Crystal	System	Theory	Remark	Solute binding energy at the most stable site relative to a substitutional site in bulk Mo, negative if bound [eV]
Nb at the Σ5 (001) twist grain boundary in bcc Mo	one solute atom per 0.99 nm²	RPBE	the same calculation in r2SCAN missed its lab check	-0.12